Computed values

Crystal  Symmetry  Functional  Lattice parameter a [Å]  Cell parameter along the b axis [Å]  c-axis length [Å]  Mass per unit volume [g/cm³]  Mean nearest-neighbour distance [Å]  Conventional unit cell angle β [°]
BiSb3S3Te3  Cm  r²SCAN+D3(BJ)  20.05  4.121  7.143  5.982  2.808  97.77